compound; symmetry; case; theory; remark; result
Ta2MoMn(110) surface; P4/mmm; 6.6 Å slab; r2SCAN; -; work function 4.71 eV
Co3Pt5(110) surface; P4/mmm; 9.5 Å slab; BEEF-vdW; -; work function 5.40 eV
Al4Se3S2; C2/m; -; r2SCAN; -; "unit-cell parameter a 12.42 Å; b 3.658 Å; lattice parameter c 9.108 Å; ρ 3.853 g/cm³; average nearest-neighbor distance 2.491 Å; cell angle beta (conventional cell) 121.6 degrees"
Fr2Zn2Te3; C2/m; -; PBEsol+U; -; effective mass of electrons 0.36 m_e
Y2PtSi; Amm2; -; GAM; -; electronic density of states near the Fermi level (within about 0.4 eV) 0.756 states/eV per atom
BeAg2I4; I-42m; (101) surface, 11.2 Å film; PBEsol; -; electron affinity χ 3.21 eV
La2ZnSi; P21/m; (010) surface, 4.1 Å film; r2SCAN; -; "average nearest-neighbor distance 2.811 Å; film thickness measured between the outermost atomic centers 3.302 Å; shortest nearest-neighbor distance 2.539 Å"
RuCo3; P-3m1; (10-10) surface, 4.4 Å film; HSEsol; doubtful: it includes the strain energy of another functional's geometry; surface formation energy 2.26 J/m^2
Fe2CoNi(11-20) surface; R3m; 7.4 Å slab; HISS; doubtful: the cells may differ in a second way, such as a distortion that only some of them made, so their differences needn't come from the stated change; work function 3.84 eV
Ba2Rh3IrSn4; P-4m2; cadmium substituting for tin (site 2 of 3), on 1 of 16 sublattice sites; r2SCAN+rVV10+SOC; -; electronic density of states near the Fermi level (within about 0.4 eV) 0.576 states/eV per atom
CoNi3Cu10; C2; -; HSE06; -; net magnetization 0.20 μ_B/atom
cubic CaSiO3 perovskite; -; barium substituting for calcium, on 1 of 8 sublattice sites; rMS-RPBEl; doubtful: it includes the strain energy of another functional's geometry; substitutional energy 1.87 eV
PtNiSb4(110) surface; P2/m; 9.5 Å slab; r2SCAN+rVV10; -; electronic density of states near the Fermi level (within about 0.2 eV) 0.310 states/eV per atom
BaSr5S2Te2Se2; Pm; -; PBEsol; doubtful; effective mass of electrons 0.37 m_e
Ti2ZnAl3(10-10) surface; P63/mmc; 13.3 Å slab; r2SCAN; -; "average nearest-neighbor distance 2.625 Å; film thickness measured between the outermost atomic centers 12.35 Å; shortest nearest-neighbor distance 2.399 Å"
Y3RhPd2Sn3; P31m; bismuth substituting for tin, on 1 of 9 sublattice sites; mBEEF; -; electronic density of states near the Fermi level (within about 0.4 eV) 0.462 states/eV per atom
MoPt2Cu; P4/mmm; -; PBEsol; -; volume 14.1 Å3/atom
Ba2SeH2; P-3m1; neutral missing hydrogen atom, 30-atom supercell; PBEsol; -; "cell spin magnetic moment 1 Bohr magnetons; highest spin magnetic moment among all atomic sites 0.027 Bohr magnetons"
Sc4CoNi3(110) surface; P4/mmm; 11.0 Å slab; HSE06; doubtful; electronic density of states near the Fermi level (within about 0.2 eV) 0.361 states/eV per atom
PdTi2Ge2; P4/mbm; (100) surface, 9.6 Å film; r2SCAN-L; -; calculated band gap 0.00 eV
Mo2Ni(101) surface; I4/mcm; 3.7 Å slab; LDA; -; electronic density of states near the Fermi level (within about 0.2 eV) 1.290 states/eV per atom
ScAgTe2(001) surface; P-421m; 13.7 Å slab; r2SCAN+D3(BJ); -; surface formation energy 0.50 J/m^2
KLaTi2O6; C2/m; fluorine substituting for oxygen (4-fold site), on 1 of 18 sublattice sites; DD-r2SCANH; -; "calculated largest spacing between adjacent energy levels near the Fermi level 3.730 eV; calculated energy gap between occupied and unoccupied states 2.802 eV; cell spin magnetic moment 1 Bohr magnetons; highest spin magnetic moment among all atomic sites 0.810 Bohr magnetons"
FrK2CrO4; I-42m; neutral missing chromium atom, 32-atom supercell; r2SCAN; -; "cell spin magnetic moment 2 Bohr magnetons; highest spin magnetic moment among all atomic sites 0.393 Bohr magnetons"
NaNiO6I; P312; -; r2SCAN; -; volume 12.2 Å3/atom
NaLi7; Im-3m; -; AM05; -; bulk modulus B0 12 GPa
RuIr4; R-3m; -; r2SCAN+SOC; -; calculated band gap 0.00 eV
Co2PdSi2; P4/mbm; -; r2SCAN; -; volume 11.5 Å3/atom
HfZrNi4; F-43m; neutral Ni-on-Zr antisite, 24-atom cell; PBEsol; -; electronic density of states near the Fermi level (within about 0.4 eV) 0.835 states/eV per atom
Mg4Rh2Ag3; P-3m1; -; PBEsol+DMFT; -; "maximum long-time d-shell magnetic moment in the paramagnetic phase 0.028 Bohr magnetons; largest instantaneous d-shell magnetic moment 0.936 Bohr magnetons; mass enhancement m*/m 1.047"
Ag2ZnAlF7 weberite; -; mercury substituting for silver (8-fold site), on 1 of 8 sublattice sites; r2SCAN; -; "unit-cell parameter a 7.257 Å; b 10.07 Å; lattice parameter c 7.681 Å; ⟨d⟩ from the doped site to its 8 NNs 2.685 Å; per-atom volume change ΔV/V0 1.190 %"
ordered Sn0.4Si0.2Ge0.4; Cm; -; PET-MAD-S 1.6 (machine-learned potential); -; bulk modulus B0 54 GPa